Relaxed structures from a DFT study of interstitial Cl in Zn4SeS3 (P-43m)

They can include metastable forms and reference structures, such as a clean host or a free molecule. Learned potentials proposed many of the starting structures, and made any amorphous part.

A periodic cell (ClS18Se6Zn24, charge -1), relaxed in HSE06 with forces of up to 0.15 eV/Å left:
49
Lattice="-5.4591 -5.4591 5.4591 -5.4591 5.4591 5.4591 -5.4591 0 -10.9182" pbc="T T T"
Zn -6.842 -1.393 -9.499
Zn -6.91 1.356 -6.892
S -8.167 -2.754 -5.674
Se -10.881 -0.04 -5.462
Se -5.422 0.008 -5.502
S -8.2 2.711 -5.523
Zn -9.522 -4.108 -4.1
Zn -6.801 -1.373 -4.098
Zn -9.519 1.45 -4.091
Zn -4.037 1.345 -4.01
S -11.11 -2.75 -2.768
Cl -8.177 -2.73 -2.751
S -8.168 0.203 -2.75
S -10.926 2.716 -2.752
S -2.68 -0.025 -2.701
Zn -12.309 1.348 -1.486
Zn -9.537 -1.377 -1.388
Zn -3.97 -1.425 -1.372
Zn -6.822 1.454 -1.404
Zn -9.509 3.974 -1.395
Se -10.922 0.006 0.009
Se -5.454 -0.033 -0.035
S -8.14 2.721 0.021
S -8.175 -2.751 0.183
Zn -4.072 1.392 1.339
Zn -12.297 -1.488 1.356
Zn -6.833 -1.405 1.431
Zn -9.431 1.358 1.39
Zn -6.842 4.053 1.407
S -10.875 -2.743 2.717
S -5.444 -2.747 2.708
S -13.628 -0.227 2.714
S -2.766 -0.003 2.669
S -10.688 2.706 2.732
S -5.444 2.705 2.715
S -8.125 -0.001 2.755
Zn -6.83 -4.058 4.04
Zn -9.502 -1.393 4.007
Zn -4.05 -1.413 3.991
Zn -12.277 1.371 4.068
Zn -6.81 1.388 4.087
S -8.208 -2.75 5.386
Se -5.46 5.423 5.424
Se -10.89 -0.034 5.452
S -8.133 2.711 5.493
Zn -6.913 -1.425 6.797
Zn -9.516 1.399 6.838
S -8.208 -0.023 8.124
Zn -9.502 -1.407 9.476

A periodic cell (ClS18Se6Zn24, charge +1), relaxed in DD-RSH-CAM:
49
Lattice="-5.4591 -5.4591 5.4591 -5.4591 5.4591 5.4591 -5.4591 0 -10.9182" pbc="T T T"
Zn -6.9 1.409 -6.983
Cl -5.956 -0.513 -5.75
S -8.282 -2.848 -5.478
S -8.174 2.651 -5.52
Se -10.939 5.33 -5.423
Zn -9.57 -4.169 -4.076
Zn -9.578 1.397 -4.148
Zn -7.054 -1.601 -3.973
Zn -4.188 1.259 -3.302
S -10.949 -2.747 -2.834
S -8.174 0.068 -2.84
S -13.673 -0.052 -2.703
S -10.929 2.668 -2.741
S -2.693 -0.162 -2.451
S -5.604 2.798 -2.507
Zn -9.577 -1.303 -1.595
Zn -9.47 4.014 -1.499
Zn -12.33 1.348 -1.397
Zn -6.993 1.372 -1.291
Zn -4.137 -1.537 -1.241
S -7.952 -2.481 -0.318
Se -9.504 -4.068 -0.158
Se -10.912 -0.067 -0.035
Se -5.553 -0.048 0.034
S -8.291 2.755 0.042
Zn -12.29 -1.51 1.309
Zn -9.546 1.329 1.371
Zn -4.136 1.362 1.408
Zn -6.94 4.05 1.434
Zn -6.879 -1.406 1.542
S -13.606 -0.083 2.626
S -2.788 -0.045 2.697
S -10.878 2.728 2.658
S -5.522 2.697 2.723
S -5.518 -2.784 2.798
S -8.274 -0.035 2.774
Zn -12.224 1.31 3.909
Zn -4.086 3.995 4.042
Zn -4.085 -1.428 4.071
Zn -6.908 1.377 4.06
Zn -6.838 -4.087 4.21
Zn -9.573 -1.349 4.202
Se -5.505 -0.032 5.427
S -8.257 -2.762 5.493
Se -11.021 0.029 5.541
S -8.239 2.612 5.537
Zn -6.916 -1.4 6.825
Zn -6.916 3.981 6.882
Zn -9.574 1.344 6.951

A periodic cell (ClS18Se6Zn24, net moment 1 μB), relaxed in DD-RSH-CAM with forces of up to 0.12 eV/Å left:
49
Lattice="-5.4591 -5.4591 5.4591 -5.4591 5.4591 5.4591 -5.4591 0 -10.9182" pbc="T T T"
Zn -6.488 -1.021 -9.006
S -8.168 0.221 -8.001
Zn -9.508 3.987 -6.765
Zn -6.789 1.59 -6.748
S -8.241 -2.705 -5.543
Se -5.422 0.054 -5.469
S -8.166 2.779 -5.328
Zn -6.944 -1.334 -4.192
Zn -9.494 -4.033 -4.095
Zn -12.317 -1.371 -4.054
Zn -9.522 1.431 -4.017
S -5.582 -2.706 -2.932
S -10.878 -2.689 -2.762
S -2.694 0.083 -2.804
S -8.156 0.031 -2.741
S -13.656 -0.093 -2.636
S -10.724 2.762 -2.532
Zn -4.154 -1.301 -1.683
Zn -6.803 -4.03 -1.464
Zn -9.495 -1.356 -1.435
Zn -12.324 1.433 -1.428
Zn -6.798 1.369 -1.371
Zn -9.345 4.104 -1.255
S -8.179 -2.746 -0.108
Se -5.357 -0.051 -0.014
Se -10.935 -0.004 -0.039
Se -0.011 -0.001 0.01
S -8.11 2.671 0.073
Zn -6.807 -1.509 1.276
Zn -9.498 -3.981 1.368
Zn -9.529 1.362 1.386
Zn -3.99 1.406 1.376
Zn -6.835 4.038 1.432
Zn -12.273 -1.346 1.462
S -8.155 -0.143 2.562
S -13.64 0.035 2.732
S -5.369 2.74 2.693
S -10.9 -2.728 2.755
S -5.549 -2.742 2.8
Zn -6.75 1.28 3.826
Zn -9.481 -1.369 4.03
Zn -4.093 -1.345 4.018
Zn -6.925 -4.05 4.125
S -8.707 2.208 4.502
Se -10.953 -0.042 5.429
S -8.192 -2.677 5.469
Se -5.482 0.058 5.475
Cl -8.085 2.888 6.832
Zn -9.721 1.179 7.079

A periodic cell (ClS18Se6Zn24, charge -1), relaxed in DD-RSH-CAM:
49
Lattice="-5.4591 -5.4591 5.4591 -5.4591 5.4591 5.4591 -5.4591 0 -10.9182" pbc="T T T"
Zn -6.838 -1.391 -9.505
Zn -6.915 1.351 -6.883
S -8.167 -2.754 -5.689
Se -10.889 -0.034 -5.463
Se -5.428 0 -5.498
S -8.202 2.72 -5.521
Zn -9.514 -4.097 -4.095
Zn -6.812 -1.385 -4.093
Zn -9.522 1.451 -4.096
Zn -4.041 1.339 -4.009
S -11.121 -2.752 -2.767
S -10.925 2.718 -2.754
Cl -8.173 -2.734 -2.748
S -2.675 -0.025 -2.703
S -8.17 0.206 -2.746
Zn -12.302 1.34 -1.491
Zn -9.531 -1.391 -1.398
Zn -3.966 -1.421 -1.368
Zn -6.818 1.456 -1.4
Zn -9.511 3.971 -1.389
Se -10.914 0 -0.001
Se -5.455 -0.032 -0.034
S -8.143 2.718 0.025
S -8.173 -2.751 0.193
Zn -4.073 1.392 1.339
Zn -12.29 -1.488 1.351
Zn -6.827 -1.401 1.436
Zn -9.434 1.352 1.389
Zn -6.839 4.054 1.405
S -5.442 -2.753 2.711
S -10.873 -2.74 2.716
S -13.63 -0.23 2.711
S -2.76 -0.003 2.664
S -10.685 2.711 2.732
S -5.442 2.708 2.71
S -8.124 0 2.759
Zn -6.829 -4.059 4.045
Zn -9.505 -1.388 4.009
Zn -4.056 -1.404 3.988
Zn -12.285 1.371 4.062
Zn -6.809 1.393 4.084
S -8.213 -2.751 5.387
Se -5.452 5.432 5.43
Se -10.892 -0.028 5.453
S -8.131 2.706 5.494
Zn -6.917 -1.422 6.792
Zn -9.516 1.398 6.837
S -8.21 -0.026 8.126
Zn -9.507 -1.404 9.477

A periodic cell (ClS18Se6Zn24, charge -1), relaxed in HSE06 with forces of up to 0.14 eV/Å left:
49
Lattice="-5.4591 -5.4591 5.4591 -5.4591 5.4591 5.4591 -5.4591 0 -10.9182" pbc="T T T"
S -8.17 0.218 -8.201
Zn -6.817 1.459 -6.857
Zn -9.51 3.969 -6.85
Se -5.454 -0.03 -5.49
S -8.146 2.714 -5.433
S -8.167 -2.75 -5.252
Zn -9.433 1.352 -4.066
Zn -12.273 4.077 -4.097
Zn -9.499 -4.117 -4.006
Zn -6.822 -1.401 -4.015
S -2.753 -0.008 -2.797
S -5.44 2.707 -2.753
S -10.871 -2.739 -2.741
S -8.126 -0.004 -2.7
S -10.675 2.715 -2.725
Zn -4.06 -1.4 -1.477
Zn -6.831 -4.061 -1.413
Zn -9.504 -1.391 -1.445
Zn -12.28 1.369 -1.393
Zn -6.81 1.392 -1.38
Zn -9.421 4.042 -1.367
S -8.213 -2.754 -0.068
Se -10.89 -0.028 -0.002
Se -5.437 -0.028 -0.006
S -8.134 2.701 0.031
Zn -9.53 -4.072 1.342
Zn -6.921 -1.42 1.333
Zn -12.298 -1.408 1.404
Zn -9.513 1.396 1.381
Zn -4.062 1.452 1.361
Zn -6.838 4.063 1.406
S -5.679 -2.754 2.692
S -8.21 -0.029 2.671
S -10.9 2.701 2.714
S -5.465 2.718 2.7
S -13.591 -0.025 2.751
Zn -6.922 -4.105 4.038
Zn -9.509 -1.405 4.018
Zn -6.842 1.343 3.964
Zn -4.074 -1.392 4.064
S -8.171 2.707 5.21
S -8.203 -2.733 5.401
Se -10.909 -0.024 5.43
Se -5.452 0 5.452
Zn -6.828 -1.486 6.812
Zn -9.518 1.365 6.819
S -8.172 -0.238 8.167
Cl -8.172 2.725 8.171
Se -10.888 -0.002 10.879

A periodic cell (ClS18Se6Zn24, charge -1), relaxed in DD-RSH-CAM:
49
Lattice="-5.4591 -5.4591 5.4591 -5.4591 5.4591 5.4591 -5.4591 0 -10.9182" pbc="T T T"
S -8.17 0.206 -8.205
Zn -6.818 1.456 -6.859
Zn -9.511 3.971 -6.848
Se -10.914 0 -5.46
Se -5.455 -0.032 -5.493
S -8.143 2.718 -5.434
S -8.173 -2.751 -5.267
Zn -9.434 1.352 -4.07
Zn -12.271 4.074 -4.093
Zn -9.5 -4.12 -4.009
Zn -6.827 -1.401 -4.023
S -2.76 -0.003 -2.795
S -10.873 -2.74 -2.743
S -8.124 0 -2.701
S -10.685 2.711 -2.727
S -5.442 2.708 -2.749
Zn -4.056 -1.404 -1.471
Zn -6.829 -4.059 -1.414
Zn -9.505 -1.388 -1.45
Zn -12.285 1.371 -1.397
Zn -6.809 1.393 -1.375
Zn -9.425 4.038 -1.368
S -8.213 -2.751 -0.072
Se -10.892 -0.028 -0.006
Se -5.429 -0.034 -0.003
S -8.131 2.706 0.035
Zn -9.532 -4.067 1.339
Zn -6.917 -1.422 1.333
Zn -12.299 -1.405 1.405
Zn -9.516 1.398 1.378
Zn -4.063 1.451 1.363
Zn -6.838 4.068 1.414
S -5.662 -2.752 2.692
S -8.21 -0.026 2.666
S -10.901 2.706 2.711
S -5.466 2.718 2.705
S -13.593 -0.025 2.756
Zn -6.915 -4.108 4.035
Zn -9.507 -1.404 4.018
Zn -6.843 1.34 3.969
Zn -4.072 -1.391 4.061
S -8.167 2.706 5.229
S -8.202 -2.739 5.397
Se -10.911 -0.027 5.43
Zn -6.831 -1.488 6.81
Zn -9.514 1.362 6.823
S -8.171 -0.23 8.17
Cl -8.173 2.725 8.17
Se -10.888 0 10.879

A periodic cell (ClS18Se6Zn24, atomic moments summing to 0.7 μB), relaxed in r2SCAN:
49
Lattice="-5.4591 -5.4591 5.4591 -5.4591 5.4591 5.4591 -5.4591 0 -10.9182" pbc="T T T"
Cl -8.087 -1.407 -8.273
Zn -6.732 1.674 -6.768
Se -10.9 -0.02 -5.47
Se -5.504 -0.014 -5.539
S -8.176 -2.869 -5.349
S -8.152 2.905 -5.336
Zn -6.827 -1.447 -4.084
Zn -9.327 1.301 -4.131
Zn -9.525 -4.122 -3.956
S -2.836 0.012 -2.776
S -10.731 2.536 -2.762
S -10.833 -2.626 -2.746
S -8.07 -0.035 -2.735
Zn -6.835 -4.022 -1.399
Zn -4.039 -1.43 -1.411
Zn -9.452 -1.336 -1.398
Zn -12.299 1.393 -1.427
Zn -6.797 1.379 -1.388
Zn -9.519 4.021 -1.428
S -8.191 -2.733 -0.022
Se -10.891 0.015 0.004
Se -5.393 -0.017 0.032
Se -0.06 0.021 0.047
S -8.167 2.724 -0.034
Zn -9.581 -4.054 1.329
Zn -4.163 1.669 1.271
Zn -6.952 4.161 1.331
Zn -6.837 -1.45 1.373
Zn -9.482 1.42 1.368
Zn -12.272 -1.294 1.496
S -8.166 -0.034 2.625
S -5.571 -2.873 2.721
S -10.906 -2.727 2.723
S -10.889 2.717 2.711
S -5.587 2.91 2.689
S -13.64 0.013 2.814
S -3.179 1.013 3.174
Zn -6.784 1.311 3.886
Zn -9.515 -1.348 3.987
Zn -6.983 -4.131 4.052
Zn -4.289 -1.743 4.288
S -8.175 2.545 5.274
S -8.178 -2.633 5.375
Se -10.911 0.01 5.423
Zn -6.516 3.576 6.509
Zn -9.499 1.386 6.843
Zn -6.87 -1.372 6.867
S -8.196 0.001 8.197
Zn -9.54 -1.358 9.539

A periodic cell (ClS18Se6Zn24, atomic moments summing to 0.7 μB), relaxed in r2SCAN:
49
Lattice="-5.4591 -5.4591 5.4591 -5.4591 5.4591 5.4591 -5.4591 0 -10.9182" pbc="T T T"
Zn -7.054 1.304 -6.785
S -8.202 -2.869 -5.569
S -8.224 2.911 -5.583
Se -10.872 -0.014 -5.38
Se -5.481 -0.016 -5.445
Zn -6.632 -1.742 -4.286
Zn -9.643 1.674 -4.152
Zn -9.538 -4.066 -4.033
Zn -12.317 -1.438 -4.03
Zn -4.135 1.313 -3.883
S -7.737 1.012 -3.178
S -11.109 -2.927 -2.699
S -11 2.831 -2.713
Cl -8.296 -1.405 -2.647
S -2.752 -0.036 -2.625
Zn -12.311 1.337 -1.501
Zn -6.877 -4.075 -1.384
Zn -4.081 -1.452 -1.371
Zn -9.512 4.095 -1.405
Zn -6.756 1.669 -1.274
Zn -9.862 -1.891 -1.052
Se -10.854 0.018 -0.053
Se -5.525 -0.018 -0.032
Se -0.028 0.016 -0.004
S -8.201 2.827 0.08
S -8.203 -2.918 0.184
Zn -12.295 -1.354 1.378
Zn -6.88 -1.431 1.412
Zn -1.464 -1.336 1.4
Zn -9.395 1.327 1.405
Zn -4.121 1.379 1.389
Zn -6.862 4.11 1.471
S -5.487 -2.743 2.748
S -13.64 0.004 2.72
S -2.847 -0.035 2.736
S -10.807 2.587 2.737
S -5.47 2.733 2.736
S -10.79 -2.546 2.769
S -8.083 0.01 2.777
Zn -6.896 -4.04 4.092
Zn -4.092 -1.448 4.084
Zn -9.426 -1.299 4.131
Zn -6.795 1.405 4.131
S -8.209 -2.735 5.493
Se -10.924 0.009 5.497
S -8.184 2.725 5.484
Zn -9.54 1.435 6.86
S -8.196 0.013 8.105
Zn -9.566 -1.292 9.422
